r2SCAN meta-GGA predicts that WRe3C2 in #156 has a bulk modulus of 400 GPa.
r²SCAN+rVV10 gives HgAs4 in #14 a bulk modulus of 34 GPa.
r2SCAN meta-GGA predicts that W2B in Fddd has a bulk modulus of 347 GPa.
r2SCAN meta-GGA gives Fe6Co2Rh3Ga in P2/m a bulk modulus of 203 GPa.
r²SCAN+U predicts that ZnNiRhO4 in Imma has a bulk modulus of 182 GPa.
r2SCAN meta-GGA predicts that MoRe3C2 in P-6m2 has a bulk modulus of 396 GPa.
r²SCAN+rVV10 predicts that Fe2Re4O16(O2)·12H2O in P-1 has a bulk modulus of 17 GPa.
r²SCAN+rVV10 gives SrCuScTe3 in #63 a bulk modulus of 47 GPa.
r2SCAN meta-GGA predicts that Th2Co2In in P4/mbm has a bulk modulus of 106 GPa.
DFT (PBEsol) predicts that MnTh2N3 in #71 has a bulk modulus of 214 GPa.
r2SCAN meta-GGA gives K2Mg2TeO6 in #12 a bulk modulus of 82 GPa.
r2SCAN meta-GGA predicts that Nb2Cr2C3 in R-3m has a bulk modulus of 192 GPa.